Calculated properties

Compound	Symmetry	Theory	Remark	Heat of formation [eV atom⁻¹]
LaWF6	Fm-3m	DFT (PBEsol)	-	-2.80
wurtzite BeTe	-	hybrid DFT (HSE06)	doubtful: it includes the strain energy of another functional's geometry	-0.49
Sc3CoNiPt	I4/mmm	DFT (r2SCAN)	doubtful	-0.75
Ga4Al3N7	R3m	DFT-LDA	doubtful: it includes the strain energy of another functional's geometry	-1.21
Ag2Ni3As	R-3m	optB88-vdW	-	-0.01
Ti3MoAl2C2	P3m1	DFT (PBEsol)	-	-0.68
Sc3Ir2Zn	P4/mmm	PET-OMAD-S (machine-learned potential)	-	-0.82
TiPtSi	P-62m	MS1	-	-0.99
stannite-type Cu2ZnGeS4	-	hybrid DFT (HSE06)	-	-0.59
K3Y2LuTe6	C2/m	hybrid DFT (HSE06)	-	-1.61
InAl3N2As2	Cm	SOGGA	doubtful: it includes the strain energy of another functional's geometry	-0.36
InGaAl3Sb5	R3m	DFT (r2SCAN)	-	-0.24
Sn3S2Se2Te2	P3m1	vdW-DF3-opt1	-	-0.27
MnIrPtAu	Pmmm	hybrid DFT (HSE06)	-	-0.19
Mo4Rh3Pt	Cmm2	optB86b-vdW	-	-0.26
LiGeP	P3m1	r2SCAN-L	-	-0.33
Mg5Zn	P-6m2	PET-MAD-S 1.6 (machine-learned potential)	-	0.00
PtB	P6_3/mmc	SOGGA	-	0.00
Ca4Te3O	Pm-3m	SOGGA	-	-1.53
Sr3Lu4O9	R3	rVV10	doubtful: it includes the strain energy of another functional's geometry	-3.42
CoCu2SiSe4	I-42m	DFT (PBEsol)	not the ground state	-0.20
Mg5Ti3	I4/mmm	MS2	-	0.24
Mg2Zn2TeS3	Cm	DFT (r2SCAN)	-	-1.14
Mg2CuPt3Zn6	Imm2	DFT-LDA	doubtful: it includes the strain energy of another functional's geometry	-0.38